Simulation summary

Task: estimate the DFT-r2SCAN result for a Zn atom (bonded to 4 O; 3.59 Å from the defect) at an O vacancy (charge 0; the missing O was bonded to 2 In and 2 Zn; nearest metals In at 1.6 Å, In at 1.9 Å, Zn at 2.4 Å, Zn at 3.1 Å and Ga at 3.6 Å) in reduced-density amorphous InGaZnO4 (ρ = 5.53 g cm⁻³) (remark: such values missed their lab check; a learned potential made the glass).
Answer: quadrupole coupling C_Q of ⁶⁷Zn 36.6 MHz and field-gradient asymmetry η 0.20

Q: What does LAK on r²SCAN geometries give for a Zn atom (neighbours O at 1.91, 1.96, 1.99 and 2.02 Å; nearest metal Zn at 3.07 Å; 2.67 Å from the defect) at interstitial H (charge +1; as a hydroxyl; nearest metals Zn at 2.5 Å, Zn at 2.7 Å, Zn at 2.8 Å, In at 2.9 Å and Ga at 3.6 Å) in amorphous InGaZnO_x (In/Ga/Zn molar ratio 4/2/3) (remark: such values missed their lab check; a learned potential made the glass)?
A: The quadrupole coupling C_Q of ⁶⁷Zn is 27.8 MHz and the field-gradient asymmetry η is 0.29.

Task: estimate the DFT-r2SCAN result for a Zn atom (bonded to 4 O; 3.45 Å from the defect) at an O vacancy (charge 0; the missing O was bonded to 2 In and 2 Zn; nearest metals In at 1.8 Å, In at 2.2 Å, Zn at 2.4 Å, Zn at 3.0 Å and Zn at 3.4 Å) in amorphous InGaZnO_x (In/Ga/Zn molar ratio 1/1/4) (remark: such values missed their lab check; a learned potential made the glass; it may ionize in a larger cell).
Answer: quadrupole coupling C_Q of ⁶⁷Zn 9.6 MHz and field-gradient asymmetry η 0.63

Q: What does DFT-r2SCAN give for a Zn atom (bonded to 5 O; to 4 O without the defect; 3.67 Å from the defect) at an O vacancy (charge 0; the missing O was bonded to 4 In; nearest metals In at 1.5 Å, In at 2.1 Å, In at 2.2 Å, In at 2.6 Å and Zn at 3.7 Å) in amorphous InGaZnO_x (In/Ga/Zn molar ratio 5/1/6) (remark: such values missed their lab check; a learned potential made the glass)?
A: The quadrupole coupling C_Q of ⁶⁷Zn is -22.6 MHz and the field-gradient asymmetry η is 0.72.

Q: What does HSE06 on r²SCAN geometries give for a Zn atom (bonded to 4 O; 2.61 Å from the defect) at interstitial H (charge -1; as H on metal; nearest metals Zn at 1.7 Å, Zn at 1.9 Å, Zn at 2.3 Å, Zn at 2.6 Å and Zn at 3.1 Å) in In-Zn-O in the amorphous phase (In:Zn at. ratio 1:5) (remark: such values missed their lab check; a learned potential made the glass; usually not the lowest form at this charge)?
A: The quadrupole coupling C_Q of ⁶⁷Zn is -26.6 MHz.

Task: estimate the HSE06 on r²SCAN geometries result for a Zn atom (bonded to 4 O; 3.59 Å from the defect) at an O vacancy holding two H (charge +2; as one H on metal and a hydroxyl; the missing O was bonded to 1 In and 3 Zn; nearest metals Zn at 2.0 Å, Zn at 2.0 Å, In at 2.1 Å, Zn at 2.4 Å and Zn at 3.6 Å) in amorphous In-Ga-Zn oxide (In:Ga:Zn = 1:1:2) (remark: such values missed their lab check; a learned potential made the glass).
Answer: quadrupole coupling C_Q of ⁶⁷Zn -26.5 MHz

Task: estimate the HSE06 on r²SCAN geometries result for a Zn atom (bonded to 4 O; 2.73 Å from the defect) at an O vacancy holding one H (charge -1; as H on metal; the missing O was bonded to 1 Ga and 2 Zn; nearest metals Zn at 1.8 Å, Zn at 2.1 Å, Zn at 2.7 Å, Zn at 2.7 Å and Ga at 2.9 Å) in Ga-Zn-O in the amorphous phase (Ga:Zn at. ratio 1:5) (remark: such values missed their lab check; a learned potential made the glass; metals trap two of the electrons, and in HSE06 such forms are almost never as stable as charge +1).
Answer: quadrupole coupling C_Q of ⁶⁷Zn 22.5 MHz

Q: What does HSE06 on r²SCAN geometries give for a Zn atom (bonded to 4 O at 1.88 to 2.02 Å) in amorphous InGaZnO_x (In/Ga/Zn molar ratio 1/3/6) (quenched sample no. 3, free of defects) (remark: such values missed their lab check; a learned potential made the glass; the sign means little, as η is near 1)?
A: The quadrupole coupling C_Q of ⁶⁷Zn is 20.9 MHz.